First-principles data

| Crystal | Space group | Functional | Largest atomic moment [μB] | Magnetisation [T] | Lead of parallel spins over the best other order [meV per magnetic atom] |
|---|---|---|---|---|---|
| Gd2LuFeO6 | P2_1/c, #14 | r²SCAN | 6.85 | 0.00 | -8 |